DFT results

Formula, Symmetry, Case, Theory, Remark, Result
AgCoZr4, P4/mcc, "(101) surface, 8.3 Å film", PBEsol, -, surface energy 1.8 J/m^2
PdSrF6, R-3m, -, PBEsol, -, calculated widest DOS gap near the Fermi level EF 1.958 eV; calculated HOMO-LUMO gap 1.958 eV
HfSbS4, C2/m, -, r²SCAN+D3(BJ), -, avg. interlayer spacing 5.882 angstrom
Au4TiMg, P4/mmm, "(110) surface, 9.6 Å film", MS1, doubtful: it includes the strain energy of another functional's geometry, surface energy 1.1 J/m^2
ZnHg3Cd2S6, P3m1, -, r²SCAN, -, length of lattice vector a 4.109 angstrom; c-axis length 20.29 angstrom
Pd5Mn2Mg, C2/m, "Ag_Pd (next to 2 Mg, 4 Mn and 6 Pd), 1 in 20", BEEF-vdW, doubtful: it includes the strain energy of another functional's geometry, substitutional energy 0.8 eV
Pt5PdCu4, P4/mmm, "(110) surface, 7.7 Å film", r²SCAN+SOC, -, calculated energy gap 0.0 eV
Fe4Co8In3Ga, Pm-3m, -, r²SCAN, -, volume 13 Å³/atom
Al3Ga2BAs6, Pm, -, r²SCAN, -, length of lattice vector a 6.791 angstrom; b 3.908 angstrom; c-axis length 9.603 angstrom
Ni2Y2Se, R-3m, "(11-20) surface, 7.8 Å film", HISS, -, calculated energy gap 0.0 eV
Na10KCsAs4, C2/m, -, PBEsol, -, mixing energy relative to CsNa5As2 and KNa5As2 in the Immm structure 2.070 meV per atom
SrMgPd, -, "(100) film, about 8 Å thick, with Au for the outermost Pd", PBEsol, doubtful, density of electronic states g(E) within roughly 0.2 eV on either side of the Fermi level 0.523 states/eV per atom
MnSrSi, -, "film with its surfaces parallel to the (100) planes, about 10 Å thick (on the ordered crystal's own axes), with Ca for the outermost Sr", HSE12, -, calculated energy gap 0.0 eV
Cu6NiCo, P3m1, -, SevenNet-l3i5 (machine-learned potential), -, volume 12 Å³/atom
InNb8, I4/mmm, "(100) surface, 4.9 Å film", r²SCAN, doubtful, density of electronic states g(E) within roughly 0.2 eV on either side of the Fermi level 0.909 states/eV per atom
Zr3NbCu2, P4/mmm, "(101) surface, 9.3 Å film", r²SCAN+D3(BJ)-ATM, -, surface energy 2.2 J/m^2
Y8As3PS4, R-3m, "neutral V_S (site 2 of 2), 32-atom cell, from the pure elements", SevenNet-0 (machine-learned potential), -, defect formation enthalpy ΔHf 4.6 eV
Cu4YCa2Ge4, C2/m, "Hf_Ca, 1 in 6", r²SCAN, -, length of lattice vector a 7.864 angstrom; b 13.80 angstrom; c-axis length 4.178 angstrom; ⟨d⟩ from the doped site to its 12 NNs 2.935 angstrom; ΔV_atom/V_atom -1.835 %
AlHf4P, P4/mcc, "(101) surface, 6.1 Å film", HSE06, -, density of electronic states g(E) within roughly 0.2 eV on either side of the Fermi level 0.633 states/eV per atom
Ni3Co3Fe, R3m, "(11-20) surface, 4.9 Å film", PBEsol, -, electron work function 4.5 eV
MoN, P6_3/mmc, "Lu_Mo (site 1 of 2), 6.25% Lu", optB88-vdW, -, density of electronic states g(E) within roughly 0.4 eV on either side of the Fermi level 0.414 states/eV per atom
Al4Pd3Mn, P4/mmm, "(110) surface, 10.5 Å film", HSE12, -, density of electronic states g(E) within roughly 0.2 eV on either side of the Fermi level 0.281 states/eV per atom; spin polarization ratio near the Fermi energy -10.53 %; max. atomic spin moment ms 4.015 μ_B
AlZn3, P4/mmm, "(110) surface, 9.8 Å film", r²SCAN, doubtful, electron work function 4.6 eV
MoTiSiC3, P3m1, -, r²SCAN, -, length of lattice vector a 3.273 angstrom; c-axis length 15.65 angstrom